Computed values

crystal, space group, case, method, remark, isotropic component of the tin-119 hyperfine tensor [MHz], axial component b of the tin-119 hyperfine tensor (A∥ = A_iso + 2b) [MHz]
rutile SnO2, P42/mnm, "vacancy of O, charge +1, spin 1/2, about C2v symmetry, nucleus: Sn with 6 O at 2.05 to 2.09 Å, 4.82 Å from the atom with the most spin, mean of 4 alike", r²SCAN on HSE06 geometries, the isotropic part lacks core polarization, -161, -0.61